{"compound": "Ti-Zn-Au compound TiZnAu", "space_group": "#107", "method": "DFT-r2SCAN", "formation energy [eV atom⁻¹]": -0.3}
{"compound": "Si2ZrGeO8", "space_group": "I-42m", "method": "DFT (LDA)", "remark": "doubtful: it includes the strain energy of another functional's geometry", "formation energy [eV atom⁻¹]": -2.6}
{"compound": "potassium thallium arsenide K2TlAs", "space_group": "#38", "method": "DFT-HSE06", "formation energy [eV atom⁻¹]": -0.3}
{"compound": "Ta-Ni-Co compound TaNiCo4", "space_group": "#216", "method": "mBEEF", "remark": "doubtful", "formation energy [eV atom⁻¹]": -0.1}
{"compound": "Ni-Sn compound Ni5Sn", "space_group": "#12", "method": "MACE-MPA-0 (machine-learned potential)", "formation energy [eV atom⁻¹]": -0.1}
{"compound": "C4Cl3CoO4Pb", "space_group": "#146", "method": "r2SCAN+rVV10", "formation energy [eV atom⁻¹]": -0.8}
{"compound": "Ba2FNiO3", "space_group": "#129", "method": "DFT-HSE06", "formation energy [eV atom⁻¹]": -2.4}
{"compound": "Ta2AgTe4", "space_group": "P3m1", "method": "DFT-HSE06", "remark": "doubtful: it includes the strain energy of another functional's geometry", "formation energy [eV atom⁻¹]": -0.3}
{"compound": "Pb3Se3Sn2Te2", "space_group": "#166", "method": "mBEEF", "remark": "doubtful: it includes the strain energy of another functional's geometry", "formation energy [eV atom⁻¹]": -0.4}
{"compound": "Ti2PtAl3", "space_group": "P63/mmc", "method": "DFT-HSE06", "remark": "doubtful: it includes the strain energy of another functional's geometry", "formation energy [eV atom⁻¹]": -0.8}
{"compound": "ordered BaSb1.5As0.5P", "space_group": "#1", "method": "PET-OMat-S (machine-learned potential)", "formation energy [eV atom⁻¹]": -0.5}
{"compound": "Hf2S2SnTe6Zr", "space_group": "#10", "method": "TM", "remark": "doubtful: it includes the strain energy of another functional's geometry", "formation energy [eV atom⁻¹]": -0.9}
{"compound": "Hg2CdO3", "space_group": "Cmc21", "method": "rMS-RPBEl", "formation energy [eV atom⁻¹]": -0.3}
{"compound": "copper selenide Cu4Se", "space_group": "#114", "method": "SevenNet-0 (machine-learned potential)", "formation energy [eV atom⁻¹]": 0.2}
{"compound": "Pd4NiCuGa2", "space_group": "P4/mmm", "method": "DFT (LDA)", "remark": "doubtful: it includes the strain energy of another functional's geometry", "formation energy [eV atom⁻¹]": -0.5}
{"compound": "Ru-Zn-Ga compound Ru2ZnGa", "space_group": "#139", "method": "DFT-r2SCAN", "remark": "doubtful: it includes the strain energy of another functional's geometry", "formation energy [eV atom⁻¹]": 0.0}
{"compound": "Pd-Ag-Sn compound PdAgSn6", "space_group": "#148", "method": "MACE-MPA-0 (machine-learned potential)", "formation energy [eV atom⁻¹]": -0.1}
{"compound": "Cr-W compound Cr3W", "space_group": "#71", "method": "DFT-r2SCAN", "formation energy [eV atom⁻¹]": 0.3}
{"compound": "C3H3BrN2O3", "space_group": "#11", "method": "mBEEF", "remark": "doubtful: it includes the strain energy of another functional's geometry", "formation energy [eV atom⁻¹]": -0.1}
{"compound": "Zr-Mn-Cu compound ZrMn2Cu3", "space_group": "#123", "method": "DFT-PBEsol", "formation energy [eV atom⁻¹]": 0.1}
{"compound": "Sc4Ir3", "space_group": "R-3m", "method": "SOGGA11", "formation energy [eV atom⁻¹]": -1.0}
{"compound": "lead zinc sulfide Pb3ZnS4", "space_group": "#166", "method": "PET-MAD-S 1.6 (machine-learned potential)", "formation energy [eV atom⁻¹]": -0.7}
{"compound": "Cr3As", "space_group": "Pm-3n", "method": "RPA@r2SCAN", "formation energy [eV atom⁻¹]": -0.1}
{"compound": "Cs4CuKO2S", "space_group": "#123", "method": "DFT-PBEsol", "formation energy [eV atom⁻¹]": -1.0}
{"compound": "Li-Ag compound LiAg2", "space_group": "#227", "method": "DFT-HSE06", "formation energy [eV atom⁻¹]": -0.1}
{"compound": "KZn2I5", "space_group": "C2", "method": "SCAN", "remark": "doubtful: it includes the strain energy of another functional's geometry", "formation energy [eV atom⁻¹]": -1.0}
{"compound": "Cr-Ru-Fe-Al compound CrRuFeAl", "space_group": "#216", "method": "LAK", "formation energy [eV atom⁻¹]": 0.0}
{"compound": "HfCr6P4", "space_group": "P-6m2", "method": "MACE-MPA-0 (machine-learned potential)", "formation energy [eV atom⁻¹]": -0.6}
{"compound": "rubidium lanthanum vanadium oxide RbLaV2O6", "space_group": "#225", "method": "DFT (LDA)", "remark": "doubtful: it includes the strain energy of another functional's geometry", "formation energy [eV atom⁻¹]": -2.9}
{"compound": "SrIr2B2", "space_group": "Fddd", "method": "DFT-r2SCAN", "formation energy [eV atom⁻¹]": -0.7}
{"compound": "magnesium yttrium gallium oxide MgY2GaO", "space_group": "#123", "method": "DFT-r2SCAN", "formation energy [eV atom⁻¹]": -1.5}
{"compound": "yttrium zirconium selenide Y2Zr2Se7", "space_group": "#12", "method": "DFT-r2SCAN", "formation energy [eV atom⁻¹]": -1.7}